Computed values

PBEsol gives Hf2Zr2N3 (space group R3m, rhombohedral) a volume per atom of 13 Å3/atom.